r2SCAN meta-GGA run on SiO₂ on strained Si₀.₇₅Ge₀.₂₅(001), lattice-matched in-plane to Si, Si dangling bond (backed by two Si and one Ge, a centre of the Pb family) with added S near the interface, 0.9 Å into the Si0.75Ge0.25 from interface 1 (remark: one site in one model; one charge is only metastable; a lower structure may be missing; the same calculation in HSE06 missed its lab check) finished: thermodynamic charge-state transition energy (0/-1) from the valence band top of Si₀.₇₅Ge₀.₂₅ = -0.07 eV
HISS run on Ti-on-Si substitution near the interface of HfO₂/SiO₂ on Si₀.₇₅Ge₀.₂₅(001) coherently strained to Si, 3.2 Å into the Si0.75Ge0.25 from interface 1, the upper (001) face of Si0.75Ge0.25 against SiO2 (remark: one site in one model) finished: thermodynamic charge-state transition energy (0/-1) from the valence band top of Si₀.₇₅Ge₀.₂₅ = 0.50 eV